Computed values

the product complex of the gas-phase protolysis Ni(CH2CHCH2)Cp + (CH3)3CNH2 → Ni((CH3)3CNH)Cp + CH3CHCH2, singlet by ωB97M-V//ωB97X-D3(BJ) (remark: not checked against measurements) -> enthalpy at 298 K relative to the separated reactants 31.1 kJ/mol